First-principles data

[DFT (r2SCAN)] LuMnSi (Pnma), (001) surface: specific surface energy = 1.77 J m-2
[DFT (r2SCAN)] orthorhombic HfZn3 (Imma), (110) facet: specific surface energy = 1.56 J m-2
[DFT (r2SCAN)] MgVMo3N6 (P-31m), (10-13) surface: specific surface energy = 2.05 J m-2
[DFT (r2SCAN)] cubic AuIrTa6 (Pm-3), (111) facet: specific surface energy = 2.83 J m-2
[DFT (r2SCAN)] hexagonal AlMn3Nb2 (P6_3/mmc), (11-21) facet: specific surface energy = 2.34 J m-2
[DFT (r2SCAN)] orthorhombic FeInO3 (Pnma), (021) facet (remark: perhaps lowered by a distortion): specific surface energy = 1.23 J m-2
[DFT (r2SCAN)] cubic Fe12N5Ti12 (F-43m), (111) facet: specific surface energy = 2.17 J m-2
[DFT (r2SCAN)] monoclinic Ag6Cu2F32K5Tb (C2), (100) facet (remark: perhaps lowered by a distortion): specific surface energy = 0.39 J m-2
[DFT (r2SCAN)] cubic HgPbPd2 (Fm-3m), (110) facet: specific surface energy = 0.66 J m-2
[DFT (r2SCAN)] Ba2Sb2Te5 (P212121), (013) surface: specific surface energy = 0.27 J m-2
[DFT (r2SCAN)] Cs2S (Fm-3m), (211) surface: specific surface energy = 0.25 J m-2
[DFT (r2SCAN)] RbAu (P63/mmc), (10-12) surface: specific surface energy = 0.18 J m-2
[DFT (r2SCAN)] tetragonal iron trialuminide (P4/mmm), (211) facet: specific surface energy = 1.37 J m-2
[DFT (r2SCAN)] rhombohedral Os3Ti3V2 (R-3m), (21-31) facet: specific surface energy = 3.11 J m-2
[DFT (r2SCAN)] CuAlSeS (Pna21), (210) surface: specific surface energy = 0.54 J m-2
[r2SCAN+rVV10] tetragonal HfS4Sr (P4_2/mmc), (201) facet (remark: perhaps lowered by a distortion): specific surface energy = 0.39 J m-2
[DFT (r2SCAN)] triclinic AlB12La3Mn3Si4Sr (P1), (01-1) facet: specific surface energy = 1.33 J m-2
[r2SCAN+D3] NbCo2 (I4/mmm), (001) surface: specific surface energy = 2.79 J m-2
[DFT (r2SCAN)] Nb15Al3Sn2 (P42/m), (111) surface: specific surface energy = 2.16 J m-2
[DFT (r2SCAN)] C15 LaNi2 (Fd-3m), (111) surface, no spin: specific surface energy = 1.01 J m-2
[DFT (r2SCAN)] cubic BePt (P2_13), (110) facet: specific surface energy = 1.84 J m-2
[DFT (r2SCAN)] monoclinic BaO6Sr5 (C2/m), (10-1) facet: specific surface energy = 0.56 J m-2
[DFT (r2SCAN)] cubic NiSc (Pm-3m), (110) facet, NM calculation: specific surface energy = 1.45 J m-2
[DFT (r2SCAN)] Y3BO3N2 (P-6m2), (21-30) surface (remark: may be polar): specific surface energy = 1.15 J m-2